Simulation summary

According to N12-SX, IrSb2 (P21/c) has a calculated smallest direct gap of 1.158 eV.